DFT results

Q: What does r2SCAN+rVV10 on rev-vdW-DF2 geometries give for an ordered monolayer of the carboxylic acid C3H6O2 (R-COOH → RCOO* + ½ H2, R = ethyl) on bare Cu(111) surface (coverage 5.21 molecules nm⁻², 2 per surface cell) (remark: not checked against measurements)?
A: The reaction energy per molecule (from the uncoated surface and the gas, negative if favourable) is -0.93 eV and the work function of the uncoated surface is 4.95 eV.